We ran vdW-DF3-opt1 on the (101) surface of BaBiS2F (space group P4/nmm) (11.8 Å film) (remark: doubtful: it includes the strain energy of another functional's geometry) and found that its surface energy per unit area is 0.67 J/m².

When the (11-20) surface of LaYCu2O4 (space group P-3m1) (9.2 Å film) is calculated with DFT (r2SCAN), the surface energy per unit area is 0.87 J/m².

We ran SevenNet-0 (machine-learned potential) on the (001) surface of MgY2F8 (space group C2/m) (8.6 Å film) and found that its surface energy per unit area is 0.61 J/m².

When the (110) surface of CrIr5 (space group Amm2) (6.9 Å film) is calculated with PET-OMat-S (machine-learned potential), the surface energy per unit area is 2.88 J/m².

When the (11-20) surface of KOsF6 (space group R-3) (7.5 Å film) is calculated with DFT-PBEsol, the surface energy per unit area is 0.05 J/m².

When the (1 0 0) TaNiGe surface (space group Pnma) (9.3 Å film) is calculated with DFT-PBEsol, the surface energy per unit area is 2.92 J/m².

When the (10-10) surface of Sc4RhPd2Au (space group R-3m) (6.7 Å film) is calculated with DFT-PBEsol, the surface energy per unit area is 1.54 J/m².

When the (1 1 0) NbW₂Mo surface (space group Fm-3m) (4.5 Å film) is calculated with r2SCAN+SOC (remark: doubtful: it includes the strain energy of another functional's geometry), the surface energy per unit area is 3.04 J/m².

We ran PET-MAD-S 1.6 (machine-learned potential) on the (10-10) Sc₆IrAs₂ surface (space group P-62m) (12.6 Å film) and found that its surface energy per unit area is 1.00 J/m².

We ran DFT (r2SCAN) on the (11-20) RbCdInCl₆ surface (space group P312) (6.7 Å film) and found that its surface energy per unit area is 0.17 J/m².

We ran DFT-PBEsol on the (0001) Mo₂Cr surface (space group P-3m1) (13.2 Å film) and found that its surface energy per unit area is 3.27 J/m².

When the (1 1 0) YRhSb surface (space group F-43m) (9.1 Å film) is calculated with DFT-PBEsol, the surface energy per unit area is 1.17 J/m².

We ran hybrid DFT (HSE06) on the (0 1 0) ScZrZn₂ surface (space group Cmcm) (9.3 Å film) (remark: doubtful: it includes the strain energy of another functional's geometry) and found that its surface energy per unit area is 1.65 J/m².

We ran DFT (r2SCAN) on the (0 0 1) SrPd₄Si₂ surface (space group P4₂/mnm) (9.4 Å film) and found that its surface energy per unit area is 1.41 J/m².

We ran DFT (r2SCAN) on the (0 1 0) ordered In₀.₂Ga₀.₂Al₀.₆As surface (space group Cm) (4.1 Å film) and found that its surface energy per unit area is 0.61 J/m².

We ran hybrid DFT (HSE06) on the (1 1 0) ordered Ta₀.₅Nb₀.₅W₀.₅Mo₀.₅ surface (space group P4mm) (4.5 Å film) (remark: doubtful: it includes the strain energy of another functional's geometry) and found that its surface energy per unit area is 3.09 J/m².

When the (010) surface of Ti2Ta4Nb (space group P-1) (12.2 Å film) is calculated with hybrid DFT (HSE06) (remark: doubtful: it includes the strain energy of another functional's geometry), the surface energy per unit area is 2.58 J/m².

We ran r2SCAN+SOC on the (1 0 1) Y₄ScS₄ surface (space group I4/m) (9.1 Å film) and found that its surface energy per unit area is 1.16 J/m².

We ran DFT (r2SCAN) on the (001) surface of ScNi4As2 (space group P42/mnm) (7.4 Å film) and found that its surface energy per unit area is 1.73 J/m².

When the (10-10) surface of BaTlSb (space group P63mc) (12.6 Å film) is calculated with DFT (r2SCAN) (remark: doubtful: it includes the strain energy of another functional's geometry), the surface energy per unit area is 0.68 J/m².

When the (0 1 0) LaBiO₂Se surface (space group P2₁/m) (4.1 Å film) is calculated with SevenNet-l3i5 (machine-learned potential), the surface energy per unit area is 0.46 J/m².

When the (1 1 0) β-Co₂As₂O₇ surface (9.9 Å film) is calculated with DFT-PBEsol (remark: doubtful: the cells may differ in a second way, such as a distortion that only some of them made, so their differences needn't come from the stated change), the surface energy per unit area is 0.55 J/m².

When the (11-20) KPtO₆I surface (space group P312) (10.4 Å film) is calculated with DFT (r2SCAN), the surface energy per unit area is 1.09 J/m².

We ran DFT (r2SCAN) on the (1 0 1) BaMgAu surface (space group P4/nmm) (11.9 Å film) and found that its surface energy per unit area is 0.67 J/m².

We ran HISS on the (11-20) SrCaNI surface (space group R-3m) (7.7 Å film) (remark: doubtful: it includes the strain energy of another functional's geometry) and found that its surface energy per unit area is 0.51 J/m².

We ran DFT (r2SCAN) on the (11-20) surface of WMoGe2 (space group P-6m2) (9.5 Å film) and found that its surface energy per unit area is 2.14 J/m².

We ran hybrid DFT (HSE06) on the (001) surface of LaAs2 (space group P21/c) (15.2 Å film) and found that its surface energy per unit area is 1.00 J/m².

We ran DFT-PBEsol on the (1 1 0) InSnBi surface (space group F-43m) (10.3 Å film) and found that its surface energy per unit area is 0.33 J/m².

When the (1 0 0) YAuBi₂ surface (space group P4/nmm) (9.2 Å film) is calculated with DFT (r2SCAN) (remark: doubtful: it includes the strain energy of another functional's geometry), the surface energy per unit area is 0.64 J/m².

We ran DFT-PBEsol on the (11-20) surface of NdAl2Ge2 (space group P-3m1) (4.2 Å film) and found that its surface energy per unit area is 1.00 J/m².

We ran hybrid DFT (HSE06) on the (1 0 0) Ti₂Si surface (space group I4/mcm) (15.2 Å film) (remark: doubtful: it includes the strain energy of another functional's geometry) and found that its surface energy per unit area is 2.94 J/m².

We ran r2SCAN+D3(BJ) on the (1 0 0) Cs₂HgSnTe₄ surface (space group I-42m) (9.0 Å film) and found that its surface energy per unit area is 0.27 J/m².